At the OFR2 level, VRu2 (space group Immm, No. 71) ((100) plane strained biaxially by -1.6%) shows an atomic volume of 13.2 Å³/atom.

According to AM05, Li7TaO6 (space group R3, No. 146) (-1.2% [0001] uniaxial strain) has an atomic volume of 9.3 Å³/atom.

According to TM, RbBrF6 (space group R-3m, No. 166) has an atomic volume of 15.6 Å³/atom.

According to rSCAN, Ru3Ni2Al5 (space group P4/mmm, No. 123) has an atomic volume of 12.7 Å³/atom.